Simulation summary

compound  case  theory  remark  result
amorphous 1:1:2 indium-gallium-zinc oxide  Ga atom (bonded to 5 O; 3.63 Å from the defect) at interstitial H (charge -1; as a hydroxyl; nearest metals Zn at 2.5 Å, In at 2.6 Å, Zn at 2.6 Å, Zn at 2.9 Å and Zn at 3.0 Å)  HSE06 on r2SCAN geometries  such values missed their lab check; a learned potential made the glass; it may ionize in a larger cell; metals trap two of the electrons, and in HSE06 such forms are almost never as stable as charge +1; includes a lasting rearrangement of the glass  C_Q (e²qQ/h) of ⁷¹Ga 17.7 MHz
amorphous In-Ga-Zn oxide (In:Ga:Zn = 1:2:1)  Ga atom (bonded to 5 O at 1.90 to 1.95 Å), defect-free, quenched sample 3  LAK on r2SCAN geometries  such values missed their lab check; a learned potential made the glass  C_Q (e²qQ/h) of ⁷¹Ga 22.8 MHz
amorphous 4:2:3 indium-gallium-zinc oxide  Ga atom (bonded to 4 O at 1.84 to 1.86 Å), defect-free, quenched sample 6  DFT-r2SCAN  such values missed their lab check; a learned potential made the glass  C_Q (e²qQ/h) of ⁷¹Ga 16.3 MHz; EFG asymmetry parameter η 0.77
low-density amorphous structure of InGaZnO₄ at 4.75 grams per cubic centimetre  Ga atom (bonded to 4 O; 3.32 Å from the defect) at interstitial H (charge +1; as a hydroxyl; nearest metals Ga at 2.4 Å, In at 2.6 Å, Zn at 2.8 Å, Ga at 3.2 Å and Zn at 3.3 Å)  HSE06 on r2SCAN geometries  such values missed their lab check; a learned potential made the glass  C_Q (e²qQ/h) of ⁷¹Ga 30.8 MHz
gallium zinc oxide (amorphous, 1 Ga per 1 Zn)  Ga atom (bonded to 4 O; 3.16 Å from the defect) at an O vacancy (charge +2; the missing O was bonded to 2 Ga and 1 Zn; nearest metals Ga at 1.9 Å, Ga at 2.0 Å, Zn at 2.2 Å, Zn at 3.1 Å and Ga at 3.2 Å)  HSE06 on r2SCAN geometries  such values missed their lab check; a learned potential made the glass  C_Q (e²qQ/h) of ⁷¹Ga -14.8 MHz
amorphous 1:3:2 indium-gallium-zinc oxide  Ga atom (bonded to 4 O; 3.38 Å from the defect) at interstitial H (charge +1; as a hydroxyl; nearest metals Ga at 2.4 Å, Zn at 2.5 Å, Ga at 2.9 Å, In at 3.0 Å and In at 3.0 Å)  LAK on r2SCAN geometries  such values missed their lab check; a learned potential made the glass  C_Q (e²qQ/h) of ⁷¹Ga -12.6 MHz
amorphous In-Ga oxide (In:Ga = 1:1)  Ga atom (bonded to 5 O at 1.85 to 2.01 Å), defect-free, quenched sample 2  LAK on r2SCAN geometries  such values missed their lab check; a learned potential made the glass  C_Q (e²qQ/h) of ⁷¹Ga -16.2 MHz
amorphous 2:1:1 indium-gallium-zinc oxide  Ga atom (bonded to 5 O; 3.76 Å from the defect) at an O vacancy holding one H (charge +1; as H on metal; the missing O was bonded to 2 Ga and 1 Zn; nearest metals Ga at 1.8 Å, Zn at 1.9 Å, Ga at 2.6 Å, Ga at 2.7 Å and Ga at 3.7 Å)  DFT-r2SCAN  such values missed their lab check; a learned potential made the glass  C_Q (e²qQ/h) of ⁷¹Ga 9.5 MHz; EFG asymmetry parameter η 0.88
amorphous 3:1:1 indium-gallium-zinc oxide  Ga atom (bonded to 4 O; 3.99 Å from the defect) at an O vacancy (charge +2; the missing O was bonded to 1 In and 3 Zn; nearest metals Zn at 2.2 Å, Zn at 2.6 Å, In at 2.7 Å, Zn at 2.7 Å and Zn at 3.3 Å)  HSE06 on r2SCAN geometries  such values missed their lab check; a learned potential made the glass  C_Q (e²qQ/h) of ⁷¹Ga -19.8 MHz
amorphous Ga₂O₃  Ga atom (bonded to 4 O; 3.35 Å from the defect) at an O vacancy holding two H (charge +2; as one H on metal and a hydroxyl; the missing O was bonded to 4 Ga; nearest metals Ga at 1.8 Å, Ga at 2.1 Å, Ga at 2.2 Å, Ga at 2.4 Å and Ga at 3.3 Å)  HSE06 on r2SCAN geometries  such values missed their lab check; a learned potential made the glass  C_Q (e²qQ/h) of ⁷¹Ga 22.6 MHz
indium gallium oxide (amorphous, 2 In per 1 Ga)  Ga atom (bonded to 4 O; 2.15 Å from the defect) at an O vacancy holding one H (charge -1; as H on metal; the missing O was bonded to 2 In and 1 Ga; nearest metals In at 1.4 Å, In at 1.9 Å, Ga at 2.2 Å, In at 3.4 Å and In at 3.4 Å)  HSE06 on r2SCAN geometries  such values missed their lab check; a learned potential made the glass; metals trap two of the electrons, and in HSE06 such forms are almost never as stable as charge +1  C_Q (e²qQ/h) of ⁷¹Ga -8.4 MHz
indium gallium oxide (amorphous, 1 In per 5 Ga)  Ga atom (bonded to 5 O; 3.20 Å from the defect) at interstitial H (charge -1; as a hydroxyl; nearest metals Ga at 2.3 Å, Ga at 2.4 Å, In at 2.6 Å, Ga at 2.8 Å and Ga at 3.0 Å)  DFT-r2SCAN  such values missed their lab check; a learned potential made the glass; metals trap two of the electrons, and in HSE06 such forms are almost never as stable as charge +1  C_Q (e²qQ/h) of ⁷¹Ga -16.1 MHz; EFG asymmetry parameter η 0.68